DFT results

GGA-PBEsol run on YZr₄O₉ in P1, no. 1, P = 7.5 GPa finished: lowest zone-center optical phonon frequency (negative if imaginary) = 114.9 cm-1
HSE12 run on hexagonal magnesium diboride finished: calculated energy gap = 0.00 eV; vs experiment: band gap = 0 eV (a metal, no gap)
PET-OMat-S (machine-learned potential) run on LaCuZn₂Al in Imm2, no. 44 (remark: without LO-TO splitting) finished: maximum zone-center phonon frequency (no LO-TO splitting) = 242 cm-1
evGW0@r2SCAN run on Mg2SSe in R-3m, -0.5% biaxial strain in the (0001) plane finished: calculated minimum direct band gap = 4.479 eV
r²SCAN run on CaTi₂Ga₄ in I4/mmm, no. 139 finished: formation enthalpy = -0.49 eV/atom
GGA-PBEsol run on LuPtSi in Pnma, no. 62 finished: electronic density of states near the Fermi level (within about 0.4 eV) = 0.382 states/eV per atom, GH = 71.15 GPa, polycrystalline Young's modulus (Hill) = 185.1 GPa, ν_VRH = 0.301, longitudinal wave speed cL in a polycrystal = 4.442 km s⁻¹, vt (polycrystal) = 2.371 km s⁻¹
r²SCAN run on Y₂NiGe in Amm2, no. 38 finished: density ρ = 5.920 g cm⁻³, average nearest-neighbor distance = 2.752 Å, cell length a = 4.107 Å, lattice constant b = 3.942 Å, unit-cell edge length c = 10.71 Å, avg. NN distance at the Ni site (9 neighbors) = 2.885 Å
r²SCAN run on NaLi2BiI6 in R3, +3% biaxial strain in the (0001) plane (remark: without LO-TO splitting) finished: maximum zone-center phonon frequency (no LO-TO splitting) = 185 cm-1